{"formula": "MoS8V2W", "sg": "Imm2, #44", "xc": "DFT (LDA)", "remark": "doubtful", "volume [Å³/atom]": 16}
{"formula": "CaHfNa2Te4", "sg": "P2/m, #10", "case": "(010) in-plane biaxial strain of +2%, no out-of-plane cell relaxation", "xc": "DFT-r2SCAN", "energy relative to the unstrained cell [meV/atom]": 5.301, "mean in-plane stress, positive in tension [GPa]": 1.322}
{"formula": "MgSSe2Te3Zn5", "sg": "Pm, #6", "xc": "DFT-r2SCAN", "formation energy [eV/atom]": -0.8}
{"formula": "MnNi6Rh", "sg": "Fmmm, #69", "xc": "MACE-MPA-0 (machine-learned potential)", "remark": "without LO-TO splitting", "highest zone-center phonon [cm-1]": 251}